rhombohedral Ru₂Ir₇C in R3m | time-dependent r²SCAN | TDDFT principal electron energy-loss peak position: 33.6 eV